{"formula": "tetragonal (P42/nmc) HfO2 with Mg on 6.25% of the cation sites and Nb on 12.5% of the cation sites", "case": "stress-free, one quasi-random Hf26Nb4Mg2O64 cell", "xc": "r2SCAN meta-GGA", "remark": "not checked against measurements; the tetragonal cell is distorted, and is tetragonal only on average", "calculated VBM–CBM gap (counting any defect levels) [eV]": 3.42}
{"formula": "antipolar o-Hf₀.₅Zr₀.₅O₂ (Pbca) with 12.5% Al cation substitution compensated by 3.12% vacancies on the O sublattice", "case": "clamped to the polar phase's (111) plane at +2% biaxial strain, in its own lowest orientation, one quasi-random Hf14Zr14Al4O62 cell", "xc": "DFT (PBEsol)", "remark": "not checked against measurements", "calculated VBM–CBM gap (counting any defect levels) [eV]": 3.78}
{"formula": "BaTiO₃-based perovskite alloy with 1 Sc on the Ti sublattice and 1 F on the O sublattice per 8 formula units", "case": "lowest arrangement found, stress-free, space group Cm", "xc": "r²SCAN+rVV10", "remark": "not checked against measurements", "calculated VBM–CBM gap [eV]": 2.58}
{"formula": "polar orthorhombic (Pca21) HfO2 with Ca on 3.12% of the cation sites and Nb on 6.25% of the cation sites", "case": "stress-free, one quasi-random Hf29Nb2CaO64 cell, lowest unconstrained path found for polarization reversal in 32 formula units", "xc": "HSE06 on r²SCAN+rVV10 geometries", "calculated VBM–CBM gap (at the transition state) [eV]": 4.72}
{"formula": "SrTiO₃-based perovskite alloy with 4 Ba on the Sr sublattice and 4 Zr on the Ti sublattice per 8 formula units", "case": "one quasi-random cell, stress-free, space group P1", "xc": "HSE06 on r²SCAN+rVV10 geometries", "remark": "not checked against measurements", "calculated VBM–CBM gap [eV]": 4.18}
{"formula": "rocksalt Al₀.₇₅Sc₀.₂₅N co-doped with 8.33% Be on the cation sublattice and 8.33% O on the anion sublattice", "case": "stress-free, one quasi-random Al32Sc12Be4N44O4 cell", "xc": "r2SCAN meta-GGA", "remark": "the same calculation in HSE06 missed its lab check", "calculated VBM–CBM gap (counting any defect levels) [eV]": 2.31}
{"formula": "HfO₂ with the monoclinic P21/c structure and dual cation substitution by Sc (6.25%) and Mo (3.12%)", "case": "stress-free, one quasi-random Hf29Sc2MoO64 cell", "xc": "HSE06 on r²SCAN+rVV10 geometries", "remark": "not checked against measurements", "calculated VBM–CBM gap (counting any defect levels) [eV]": 2.99}
{"formula": "wz-ZnO with Sc and compensating vacancies on 12.5% and 6.25% of the cation lattice sites, respectively", "case": "stress-free, one quasi-random Zn39Sc6O48 cell", "xc": "HSE06 hybrid DFT", "remark": "this method missed its lab check", "calculated VBM–CBM gap (counting any defect levels) [eV]": 2.85}
{"formula": "two GaSe-type Ga₂SSe layers, Se-Ga-Ga-S (from the bottom) on S-Ga-Ga-Se (from the bottom), AbbA BccB stacked", "case": "sites lettered from the bottom, anions in capitals", "xc": "r²SCAN+rVV10", "remark": "not checked against measurements", "calculated VBM–CBM gap [eV]": 2.22}
{"formula": "zinc-blende-type GaN alloyed with Ca and Nb at cation fractions of 8.33% and 4.17%, respectively", "case": "stress-free, one quasi-random Ga42Ca4Nb2N48 cell", "xc": "HSE06 on r²SCAN+rVV10 geometries", "remark": "this method missed its lab check", "calculated VBM–CBM gap (counting any defect levels) [eV]": 2.30}
{"formula": "polar orthorhombic (Pca21) HfO2 with Ba on 3.12% of the cation sites and Ta on 6.25% of the cation sites", "case": "stress-free, one quasi-random Hf29Ta2BaO64 cell, uniform polarization reversal through the tetragonal structure", "xc": "HSE06 on r²SCAN+rVV10 geometries", "calculated VBM–CBM gap (at the transition state) [eV]": 5.43}
{"formula": "tetragonal (P42/nmc) Hf0.5Zr0.5O2 with La on 6.25% of the cation sites and Ta on 6.25% of the cation sites", "case": "clamped to the polar phase's (001) plane at +2% biaxial strain, in its own lowest orientation, one quasi-random Hf14Zr14La2Ta2O64 cell", "xc": "HSE06 on r²SCAN+rVV10 geometries", "remark": "not checked against measurements; the tetragonal cell is distorted, and is tetragonal only on average", "calculated VBM–CBM gap (counting any defect levels) [eV]": 5.62}
{"formula": "zinc-blende-type ZnO alloyed with Li and Y at cation fractions of 8.33% and 8.33%, respectively", "case": "stress-free, one quasi-random Zn40Li4Y4O48 cell", "xc": "HSE06 on r²SCAN+rVV10 geometries", "remark": "this method missed its lab check", "calculated VBM–CBM gap (counting any defect levels) [eV]": 2.67}
{"formula": "Ho-doped tetragonal (P42/nmc) ZrO₂ with Ho on 18.8% of cation sites and compensating vacancies on 4.69% of O sites", "case": "stress-free, one quasi-random Zr26Ho6O61 cell", "xc": "HSE06 hybrid DFT", "remark": "not checked against measurements; the tetragonal cell is distorted, and is tetragonal only on average; nearer to cubic than to tetragonal; 4f levels left out", "calculated VBM–CBM gap (counting any defect levels) [eV]": 5.43}
{"formula": "layered hexagonal (held flat) AlN with Mg on 16.7% of the cation sites and Si on 16.7% of the cation sites", "case": "clamped to the wurtzite phase's (0001) plane at +1% biaxial strain, one quasi-random Al32Mg8Si8N48 cell", "xc": "r2SCAN meta-GGA", "remark": "the same calculation in HSE06 missed its lab check", "calculated VBM–CBM gap (counting any defect levels) [eV]": 3.54}
{"formula": "bilayer of GaSe-type GaInS2 (S-In-Ga-S from the bottom) on PtSe2 in AbC AccA stacking", "case": "sites lettered from the bottom, anions in capitals, strained to a common lattice", "xc": "HSE06 on r²SCAN+rVV10 geometries", "remark": "not checked against measurements", "calculated VBM–CBM gap [eV]": 1.94}
{"formula": "gadolinium-doped HfO₂, monoclinic P21/c polymorph, 12.5% cation-site substitution, 3.12% of O sites vacant as compensation", "case": "clamped to the polar phase's (001) plane at -2% biaxial strain, in its own lowest orientation, one quasi-random Hf28Gd4O62 cell", "xc": "DFT-LDA", "remark": "not checked against measurements; 4f levels left out", "calculated VBM–CBM gap (counting any defect levels) [eV]": 3.73}
{"formula": "monolayer SnSSe on monolayer HfSe₂, S-Sn-Se from the bottom, in AbC BcA stacking", "case": "sites lettered from the bottom, anions in capitals, strained to a common lattice", "xc": "DFT-LDA", "remark": "not checked against measurements; rough, as the gap is nearly or fully closed", "calculated VBM–CBM gap [eV]": 0.08}
{"formula": "polar orthorhombic (Pca21) ZrO2 with uncompensated vacancies on 3.12% of the O sites", "case": "(111) film at 0% biaxial strain, Zr32O62 cell, uniform polarization reversal with the polar and spacer layers swapping roles", "xc": "HSE06 on r²SCAN+rVV10 geometries", "calculated VBM–CBM gap (at the transition state) [eV]": 1.98}
{"formula": "wurtzite AlN with Li on 4.17% of the cation sites and P on 4.17% of the cation sites", "case": "stress-free, one quasi-random Al44Li2P2N48 cell", "xc": "HSE06 on r²SCAN+rVV10 geometries", "remark": "this method missed its lab check", "calculated VBM–CBM gap (counting any defect levels) [eV]": 4.56}
{"formula": "antipolar orthorhombic (Pbca) ZrO2 with La on 6.25% of the cation sites and Nb on 6.25% of the cation sites", "case": "clamped to the polar phase's (001) plane at 0% biaxial strain, in its own lowest orientation, one quasi-random Zr28La2Nb2O64 cell", "xc": "DFT-LDA", "remark": "not checked against measurements", "calculated VBM–CBM gap (counting any defect levels) [eV]": 3.09}
{"formula": "antiparallel bilayer of Bi2Se3 in AbCaB CbAcB stacking", "case": "sites lettered from the bottom, anions in capitals", "xc": "rev-vdW-DF2", "remark": "not checked against measurements", "calculated VBM–CBM gap [eV]": 0.55}
{"formula": "an antiparallel bilayer of GeI2 in AbC AcB stacking", "case": "sites lettered from the bottom, anions in capitals", "xc": "DFT-LDA", "remark": "not checked against measurements", "calculated VBM–CBM gap [eV]": 1.89}
{"formula": "lutetium-doped HfO₂, monoclinic P21/c polymorph, 6.25% cation-site substitution, 1.56% of O sites vacant as compensation", "case": "clamped to the polar phase's (111) plane at +2% biaxial strain, in its own lowest orientation, one quasi-random Hf30Lu2O63 cell", "xc": "HSE06 on r²SCAN+rVV10 geometries", "remark": "not checked against measurements", "calculated VBM–CBM gap (counting any defect levels) [eV]": 5.16}